DFT results

compound  space group  system  theory  remark  result  observed
Ga₂TeSe  -  neutral Vac_{Se} in a sheet, 36-atom cell, from the pure elements  DFT-PBE  -  formation energy 3.08 eV  -
strontium calcium magnesium oxide (SrCaMg₂O₈)  P-1, No. 2  -  DFT-r2SCAN  doubtful  me* 1.72 mₑ  -
indium gallium aluminum phosphide (In₂GaAlP₄)  Cm, No. 8  (010)-oriented surface, 10.0 Å film  DFT-r2SCAN  -  surface energy γ 0.81 J/m2  -
trirutile MgBi₂O₆  -  -  MACE-MPA-0+D3(BJ) (machine-learned potential)  -  ΔEf -1.50 eV per atom  -
CoNiGeSi(100)  P2₁, No. 4  13.5 Å film  MACE-MPA-0 (machine-learned potential)  -  surface energy γ 1.01 J/m2  -
Sr2ZrMnO6  P4/mmm  -  DFT-r2SCAN  not the ground state  largest on-site spin moment 2.510 μB  -
zinc sulfide (ZnS)  R3m, No. 160  -  DFT-PBEsol  -  length of lattice vector a 3.787 Å; length of lattice vector c 37.19 Å  a = 3.82, c = 37.44 Å (12R, hexagonal axes)
hexagonal WSi₂(0001)  -  6.6 Å film  revTPSS  -  WF 4.31 eV  WSi2 (I4/mmm): work function 4.62 eV